Calculated properties

interstitial H near the interface of HfO2 on GaN(0001), 1.0 Å into the amorphous HfO2 from interface 1, the Ga face, (0001), of GaN against HfO2, bonded to 1 O at charge +1, bonded to 2 Hf at charge -1; DFT-HSE06 (remark: one site in one model; a metastable level; the H stays a proton, with its electrons on the stack's own atoms; not converged with the cell's size; this method missed its lab check); thermodynamic charge-state transition energy (0/-1) from the valence band top of GaN: 1.43 eV; EC − Et (0/-1, GaN): 1.78 eV; (0/-1) charge transition level above the VBM of amorphous HfO2: 2.43 eV; conduction band minimum of amorphous HfO2 minus the (0/-1) charge transition level: 3.12 eV
Ag_i in amorphous HfSiO4, charge state 0, averaged over the lowest-energy site in each cell; DFT-r2SCAN (remark: a learned potential made the glass; an electronic state is unsure); atoms-in-molecules (AIM) charge on Ag: 0.31 e; total spin magnetic moment: 1 μB
amorphous Ga-Zn-O with Ga:Zn = 1:2, O atom (neighbours Zn at 1.80 Å (which has 3 O), Ga at 1.89 Å (4 O), Zn at 1.99 Å (5 O), Zn at 2.16 Å (4 O); 3.59 Å from the defect) at an O vacancy (charge +2; the missing O was bonded to 1 Ga and 3 Zn; nearest metals Zn at 2.5 Å, Zn at 2.7 Å, Zn at 2.8 Å, Zn at 2.9 Å and Ga at 3.0 Å); r²SCAN ΔSCF (remark: not checked against measurements; a learned potential made the glass; includes a lasting rearrangement of the glass; without the cell's charged background, about 0.2 eV higher per unit of positive charge); O 1s core-level binding energy shift relative to the O average in the defect-free film: 0.01 eV
cubic diamond (C), substitutional Cr impurity, charge 0, spin 1, about Td symmetry, nucleus: C with 4 C at 1.54 to 1.55 Å, 4.38 Å from the atom with the most spin, mean of 12 alike; DD-PBE0 on HSE06 geometries; A_iso(¹³C): 0.28 MHz; anisotropic ¹³C HFC A_aniso (A∥ = A_iso + 2A_aniso): 0.22 MHz; integrated spin magnetization in the atom's Voronoi volume: 0.000 electrons
(111) face of bare rhodium, ordered monolayer of the sulfonic acid C6H6O3S (R-SO3H → RSO3* + ½ H2, R = phenyl), 3.22 molecules/nm², 1 per cell; rev-vdW-DF2 (remark: not checked against measurements); per-molecule reaction energy ΔEr (from the uncoated surface and gaseous reactant, ΔEr < 0 favorable): -1.35 eV; reaction energy per unit area relative to the uncoated surface and gas-phase molecules (negative = favorable): -4.3 eV/nm²; WF of the uncoated surface: 5.46 eV
reactant adduct in the vapor-phase protolysis step Ta(CH3O)2(CH3)Cl2 + CH3OH → Ta(CH3O)3Cl2 + CH4, total electron spin 0; ωB97X-D3(BJ); r_Ta–C (bond cleaved in the reaction): 2.21 Å; Mayer bond order of the reaction's scissile Ta–C bond: 0.97; r_H–O (bond cleaved in the reaction): 0.97 Å; Mayer bond order of the reaction's scissile H–O bond: 0.93; r_Ta–O (bond formed during the reaction): 2.31 Å; bond order (Mayer) of the Ta–O bond formed on going from reactants to products: 0.34
bare Mo(110), band of the C-H stretch of CH3 bonded to C (the higher in wavenumber of 2 such; one mode per cell) at the reacting site after the step ZnEt2 → ZnEt* + Et*, 1.1 nm² cell; r²SCAN+rVV10 (remark: such values missed their lab check in r2SCAN+rVV10; the product may have lower forms); harmonic vibrational wavenumber ν̃: 3044 cm-1; fundamental frequency in the Morse oscillator model: 2913 cm-1; vibrational wavenumber in the harmonic approximation with hydrogen exchanged for deuterium: 2209 cm-1
reaction Ru(EtCp)(dmpd)* → Ru(EtCp)* + dmpd* on Ru(10-15), dmpd: 2,4-dimethylpentadienyl; harmonic transition-state theory on r²SCAN+rVV10//rev-vdW-DF2 (remark: the same calculation in rev-vdW-DF2 missed its lab check on barriers; an adsorbate's ring lies on the surface, and has nearly left its metal); log10 of the backward rate constant in site⁻¹ s⁻¹ at 300 °C and unit coverages: -12.4